| Compound | Case | Functional | Remark | Outward kinetic energy left to the H once it has escaped (estimated after a recoil of 3.681 eV) [eV] | Outward kinetic energy left to the H once it has escaped (estimated after a recoil of 5.176 eV) [eV] |
|---|---|---|---|---|---|
| clean Si(100)-p(2×2) buckled-dimer surface after addition of 1.7 HF per nm² | recoil ejection of H from the surface, kick along the outward normal to the H atom, which has 1 H-Si bond to the surface and lies 0.07 Å below the highest atom, 1.18 nm² cell at 0 K | r2SCAN molecular dynamics | not checked against measurements | 0.09 | 1.64 |